compound	space group	functional	remark	energy of mixing from GeSi3 and CSi3 in the P-4m2 structure [meV/atom]
GeCSi$_{6}$	P$\bar{4}$2m, No. 111	GGA-PBEsol	-	57.99
GeC$_{3}$Si$_{12}$	I$\bar{4}$m2, No. 119	GGA-PBE	doubtful: it includes the strain energy of another functional's geometry	70.95
Ge3CSi12	I-4m2	GGA-PBE	doubtful: it includes the strain energy of another functional's geometry	66.02